Simulation summary

| Formula | Symmetry | System | Method | Remark | Fermi-contact hyperfine coupling a for silicon-29 [MHz] | ²⁹Si anisotropic hyperfine parameter b (with A∥ = a + 2b) [MHz] |
|---|---|---|---|---|---|---|
| Si | - | Liᵢ-Pt_Si associate, charge -1, spin 1, about Cs symmetry, nucleus: Si with 4 Si at 2.35 to 2.37 Å, 3.72 Å from the atom with the most spin, mean of 2 alike | r2SCAN on HSE06 geometries | the ground state is unsure; sensitive to the k-mesh; rough, as it's sensitive to the k-mesh; the isotropic part lacks core polarization | -17.6 | -1.64 |
| 4H-SiC | - | Ir_Si, 4H polytype, charge -2, spin 3/2, on the hexagonal site of Si, about C3v symmetry, nucleus: Si with 4 C at 1.83 to 1.90 Å, 3.07 Å from the atom with the most spin, mean of 6 alike | PBEsol on HSE06 geometries | the isotropic part lacks core polarization | -6.41 | -0.22 |
| β-Si₃N₄ | P6₃/m | Nb_Si, charge -1, spin 1, about Cs symmetry, nucleus: Si with 4 N at 1.69 to 1.75 Å, 3.34 Å from the atom with the most spin, mean of 2 alike | hybrid DFT (HSE06) | the isotropic part lacks core polarization | -18.9 | -0.81 |
| sinoite (Si₂N₂O) | - | Co_Si, charge -1, spin 2, about C1 symmetry, nucleus: Si with 1 O at 1.63 Å and 3 N at 1.68 to 1.74 Å, 3.06 Å from the atom with the most spin | hybrid DFT (HSE06) | the isotropic part lacks core polarization | -2.13 | -0.58 |